Simulation summary

orthorhombic Zr3Co2Zn9 in Immm by r2SCAN => NN Zn–Zn separation 2.43 Å, first-neighbor distance r(Co–Zn) 2.50 Å, first-neighbor distance r(Zr–Co) 2.66 Å, first-neighbor distance r(Zr–Zn) 2.91 Å
rhombohedral Ba2MnNbS6 in R-3m by r2SCAN => first-neighbor distance r(Mn–S) 2.40 Å, first-neighbor distance r(Nb–S) 2.43 Å, first-neighbor distance r(Ba–S) 3.40 Å
cubic Mg6VH16 in Fm-3m by r2SCAN => first-neighbor distance r(V–H) 1.78 Å, first-neighbor distance r(Mg–H) 1.94 Å
Pd2AgAl8 in C2/m by r2SCAN => NN Al–Al separation 2.46 Å, first-neighbor distance r(Pd–Al) 2.58 Å, first-neighbor distance r(Ag–Al) 2.63 Å
tetragonal Ba2AlWO6 in I4/mmm by r²SCAN+U => first-neighbor distance r(W–O) 1.92 Å, first-neighbor distance r(Al–O) 1.96 Å, first-neighbor distance r(Ba–O) 2.80 Å
orthorhombic ZrIr in Cmcm by r2SCAN => first-neighbor distance r(Zr–Ir) 2.71 Å
monoclinic C12H13NO3 in P2_1 by r²SCAN+rVV10 => first-neighbor distance r(H–N) 1.02 Å, first-neighbor distance r(C–H) 1.08 Å, first-neighbor distance r(C–O) 1.21 Å, NN C–C separation 1.39 Å
monoclinic Sr3Ga2Al2 in C2/m by r2SCAN => first-neighbor distance r(Ga–Al) 2.61 Å, first-neighbor distance r(Sr–Ga) 3.33 Å, first-neighbor distance r(Sr–Al) 3.35 Å
ZrOF2 in Pnna by r2SCAN => first-neighbor distance r(Zr–O) 1.94 Å, first-neighbor distance r(Zr–F) 2.08 Å
hexagonal TbMn6Ge6 in P6/mmm by r2SCAN => first-neighbor distance r(Mn–Ge) 2.52 Å, NN Ge–Ge separation 2.53 Å, first-neighbor distance r(Tb–Ge) 2.81 Å
V2SiC in P63/mmc by r2SCAN => first-neighbor distance r(V–C) 2.03 Å, first-neighbor distance r(V–Si) 2.52 Å
Zr3TiIn2 in Cmmm by r2SCAN => NN Ti–Ti separation 2.96 Å, first-neighbor distance r(Zr–Ti) 2.99 Å, NN In–In separation 3.06 Å, first-neighbor distance r(Zr–In) 3.08 Å